DFT results

Y2Cr3Sn5 (#128)
functional: r²SCAN
net magnetization: 0.00 μB per atom

Y2PtAl (Amm2)
functional: r²SCAN
bulk modulus: 79 GPa